Calculated properties

According to PBE, hcp Mg in #194 (under biaxial strain of +3% in the (10-10) plane, other dimensions fixed) has a lowest zone-centre optic mode frequency (negative when imaginary) of 136.7 cm^-1.
At the PBEsol level, ordered Si0.5Ge0.25Sn0.25 in #25 (strained +3% in shear between [100] and [001]) shows a lowest zone-centre optic mode frequency (negative when imaginary) of 72.75 cm^-1.
At the WC level, wurtzite AlN shows a lowest zone-centre optic mode frequency (negative when imaginary) of 235.5 cm^-1.
According to PET-OMat-S (machine-learned potential), PdNi3SiGe3 in #6 has a lowest zone-centre optic mode frequency (negative when imaginary) of 98.33 cm^-1.
At the PET-MAD-S 1.6 (machine-learned potential) level, RuB2 in #59 shows a lowest zone-centre optic mode frequency (negative when imaginary) of 133.5 cm^-1.
According to SevenNet-0+D3(BJ) (machine-learned potential), Be2ZnCd3Se6 in #1 has a lowest zone-centre optic mode frequency (negative when imaginary) of 42.43 cm^-1.
According to Tersoff (force field), ordered Ge0.625Si0.375 in #156 (-2.4% strain applied along the [0001] axis) has a lowest zone-centre optic mode frequency (negative when imaginary) of 71.33 cm^-1.
At the PBE level, ordered Mg0.5Zn0.5O in #115 (strained +1.5% in shear between [100] and [001]) shows a lowest zone-centre optic mode frequency (negative when imaginary) of 180.8 cm^-1 and a direction-averaged optical dielectric constant of 3.772.
At the PBE level, MgZnF4 in Cmmm (+1.5% shear strain between [010] and [001]) shows a lowest zone-centre optic mode frequency (negative when imaginary) of 79.89 cm^-1 and a direction-averaged optical dielectric constant of 2.218.
According to r2SCAN, AgGaO2 in #156 has a lowest zone-centre optic mode frequency (negative when imaginary) of 21.58 cm^-1.
At the PBEsol level, ordered Ba0.5Ca0.5H2 in #31 shows a lowest zone-centre optic mode frequency (negative when imaginary) of 65.16 cm^-1.
According to PBEsol, rhombohedral GeSe in R3m has a lowest zone-centre optic mode frequency (negative when imaginary) of 76.35 cm^-1.
At the PBEsol level, 3R-AgInO2 (ε_biax = -2.4% in the (10-10) plane) shows a lowest zone-centre optic mode frequency (negative when imaginary) of 81.80 cm^-1.
According to PET-OMat-S (machine-learned potential), ordered Ta0.25Nb0.75C in #65 has a lowest zone-centre optic mode frequency (negative when imaginary) of 82.02 cm^-1.
According to PET-OMat-S (machine-learned potential), ZrSiO4 in Cmmm has a lowest zone-centre optic mode frequency (negative when imaginary) of 140.1 cm^-1.
According to LDA, GeBiSb3Se7 in #156 has a lowest zone-centre optic mode frequency (negative when imaginary) of 21.58 cm^-1.
According to GFN1-xTB (tight binding), ordered In0.5Ga0.5N in #156 has a lowest zone-centre optic mode frequency (negative when imaginary) of 78.81 cm^-1.
According to PET-MAD-S 1.6 (machine-learned potential), ordered Si0.5Ge0.5 in #40 (-0.8% strain applied along the [100] axis) has a lowest zone-centre optic mode frequency (negative when imaginary) of 76.00 cm^-1.
At the PBEsol level, Cu2In2S3Se in #5 shows a lowest zone-centre optic mode frequency (negative when imaginary) of 65.70 cm^-1.
At the MACE-MPA-0 (machine-learned potential) level, Mg3SbBi in #156 (ε_biax = -0.8% in the (0001) plane) shows a lowest zone-centre optic mode frequency (negative when imaginary) of 56.04 cm^-1.
At the r2SCAN level, LaSi2TaO8 in I-4m2 (at 2.5 GPa) shows a lowest zone-centre optic mode frequency (negative when imaginary) of 80.45 cm^-1.
According to PBEsol, cristobalite-type BAsO4 in #82 (under biaxial strain of +1.5% in the (110) plane, other dimensions fixed) has a lowest zone-centre optic mode frequency (negative when imaginary) of 191.9 cm^-1, a direction-averaged optical dielectric constant of 3.056 and a polarization-averaged long-wavelength refractive index of 1.748. Experimentally, unstrained BAsO4 (tetragonal, I-4) has a refractive index of 1.68 (at 589 nm).
According to rev-vdW-DF2, 2H-WSSe (ε_biax = +1% in the (0001) plane) has a lowest zone-centre optic mode frequency (negative when imaginary) of 24.06 cm^-1.
At the PBE level, ordered PbSe0.5Te0.5 in #123 (+0.75% strain applied along the [110] axis) shows a lowest zone-centre optic mode frequency (negative when imaginary) of -49.38 cm^-1.
According to PET-OMat-S+D3(BJ) (machine-learned potential), ordered In0.75Ga0.25S in #156 has a lowest zone-centre optic mode frequency (negative when imaginary) of 22.27 cm^-1.
According to PBEsol, LaBiIn2O6 in #155 has a lowest zone-centre optic mode frequency (negative when imaginary) of -140.0 cm^-1.
According to PBEsol, Hg2Nb2O7 in Fd-3m (+1% biaxial strain in the (001) plane) has a lowest zone-centre optic mode frequency (negative when imaginary) of -118.7 cm^-1.
According to PET-OMat-S (machine-learned potential), GdCo2SnGe in #107 has a lowest zone-centre optic mode frequency (negative when imaginary) of 93.45 cm^-1.
At the MEAM (force field) level, FeCoNi in #107 shows a lowest zone-centre optic mode frequency (negative when imaginary) of 130.3 cm^-1.
At the optB88-vdW level, Mg4STe3 in P-4m2 (+1.5% biaxial strain in the (001) plane) shows a lowest zone-centre optic mode frequency (negative when imaginary) of 52.96 cm^-1.
At the SevenNet-l3i5 (machine-learned potential) level, HfWSiPd in #47 (remark: doubtful: it relaxed to a cell whose proportions differ from the given one's by over 8%) shows a lowest zone-centre optic mode frequency (negative when imaginary) of 66.71 cm^-1.
At the PBEsol level, ZB GaAs (ε_biax = -1% in the (110) plane) shows a lowest zone-centre optic mode frequency (negative when imaginary) of 265.8 cm^-1.